DFT results

[TASK] MgSc2HfO6 in R3, no. 146, In dopant on a Hf site, 1/4 substitution: net magnetic moment of the simulation cell (spin only) = 1 μ_B, maximum atom-resolved spin moment = 0.136 μ_B
[PBEsol] CaZn2AlSi in Imm2, no. 44: average DOS within approximately ±0.2 eV of the Fermi level = 0.200 states/eV per atom, polycrystalline shear modulus in the Voigt-Reuss-Hill approximation = 55.33 GPa, Hill-averaged Young's modulus = 132.8 GPa, VRH Poisson's ratio = 0.201, v_L (polycrystal) = 5.933 km s⁻¹, transverse acoustic velocity v_T in polycrystalline form = 3.631 km s⁻¹
[HISS+SOC] ordered Ba0.5Sr0.25Ca0.25 in P4mm, no. 99, (110) surface plane, 10.1 Å thick layer: work function Φ = 2.5 eV
[HLE16] ordered GeS0.25Se0.75 in Cmc2_1, no. 36, atomically thin sheet, 1L: ionization energy = 5.9 eV
[HSE06] Ti6In2N in P4/mmm, Ga substituting for In, 1 in 8: average DOS within approximately ±0.4 eV of the Fermi level = 0.732 states/eV per atom
[HSE06] MnNi3Te2Se2 in Cmm2 (remark: doubtful: it includes the strain energy of another functional's geometry): enthalpy of formation = 0.0 eV/atom
[r2SCAN] CoPd2Ni9 in P4/mmm, neutral Pd-on-Ni antisite (site 2 of 4), 48-atom cell, from the pure elements: E_f = 0.2 eV
[r2SCAN] PtTa2S4Se2, P dopant on a Se site in a sheet, 1/10 substitution: substitution energy = 1.2 eV
[rVV10] NbPdTe2 in P21/c, sheet, 1 layer: average DOS within approximately ±0.2 eV of the Fermi level = 0.573 states/eV per atom
[rVV10] TiPt3Se8 in P-3m1, no. 164, neutral antisite Ti on the Pt sublattice (site 2 of 2), 36-atom simulation cell, with respect to the elemental phases: E_f = -1.5 eV
[PBEsol] Ni5Si2 in Cccm, no. 66: lowest q = 0 optical phonon frequency ν_opt (minus sign if imaginary) = 57.28 1/cm
[r2SCAN+rVV10] zinc-blende BeS in F-43m, C substituting for Be, 1 in 27 (remark: doubtful: it includes the strain energy of another functional's geometry): substitution energy = 7.5 eV
[HSE06] Ca2Sc3InO8 in Cm, no. 8: volume = 12 Å3/atom
[HSE06] PtSbTe in P2_13, no. 198: average DOS within approximately ±0.4 eV of the Fermi level = 0.383 states/eV per atom
[DD-r2SCANH] ScAl2N3 in P-6m2, no. 187, neutral N vacancy (next to 3 Al and 2 Sc), 48-site supercell: calculated widest DOS gap near the Fermi level E_F = 2.235 eV, calculated HOMO-LUMO gap = 0.000 eV
[r2SCAN] Pb6SnS7 in R-3: enthalpy of formation = -0.6 eV/atom
[HSE03] V3CrSe8 in R-3m, no. 166, atomically thin sheet, 2L (remark: doubtful: the cells may be in different spin or electronic states, so their differences needn't come from the stated change): average DOS within approximately ±0.2 eV of the Fermi level = 0.197 states/eV per atom, spin polarisation in the vicinity of the Fermi level = 46.70 %, maximum atom-resolved spin moment = 2.934 μ_B
[r2SCAN] ordered AlAs0.4Sb0.6 in Cm, no. 8, (010) surface plane, 4.2 Å thick layer: electron affinity = 3.6 eV
[PBEsol] Lu5Sn3 in P63/mcm, Ti substituting for Lu (8-fold site), 5% Ti (remark: doubtful): maximum atom-resolved spin moment = 0.831 μ_B
[LDA] ZrTi2GeO8 in Cmm2, no. 35, (100) surface plane, 9.7 Å thick layer: calculated band gap = 1.1 eV
[PBEsol] NaAlSe2 in I-42d: calculated band gap = 2.5 eV
[r2SCAN] Ga4AlPSb4 in R3m, no. 160, Zn dopant on a Ga site (site 3 of 4), 1/12 substitution: cell length a = 4.238 Å, lattice parameter c = 52.24 Å, doped-site bond distance d_avg, averaged over the 4 nearest neighbours = 2.595 Å, relative change in volume per atom = -0.448 %
[vdW-DF3-opt1] Ta3W2Mo2 in P-1, (010) surface, 17.9 Å film (remark: doubtful: a label or description may not fit the structure that was computed): work function Φ = 4.5 eV
[r2SCAN] SrBi2TiO6 in R3, no. 146, Ge dopant on a Bi site (6-fold site), 1/6 substitution: net magnetic moment of the simulation cell (spin only) = 1 μ_B, maximum atom-resolved spin moment = 0.174 μ_B
[PBEsol] La8PdSn2, (001)-oriented slab, thickness: approx. 13 Å, indexing: ordered cell, substitution: Sc for outermost La: average DOS within approximately ±0.2 eV of the Fermi level = 1.158 states/eV per atom
[PET-OMat-S+D3(BJ) (machine-learned potential)] Ta2Cr2O11 in R-3m, no. 166, atomically thin sheet, 2L: energy of cleavage = 0.3 J m-2
[r2SCAN] Sc2SbSe in P-6m2, no. 187, (11-20) surface plane, 9.8 Å thick layer: work function Φ = 3.9 eV
[HSE06] InPd4Bi3 in Imm2, no. 44: enthalpy of formation = -0.5 eV/atom
[M06-SX] Ag3InTiSe4 in P-43m, no. 215: calculated band gap = 2.3 eV
[PBEsol] Ba2CuZn in P63/mmc, (10-11) surface, 11.2 Å film: E_surf = 0.6 J m-2
[PBEsol] NaCdSbS3 in C2/c, no. 15, (110) surface plane, 8.5 Å thick layer: ionization energy = 4.8 eV
[WC] VRu2Ni in P4/mmm, no. 123: average DOS within approximately ±0.4 eV of the Fermi level = 0.841 states/eV per atom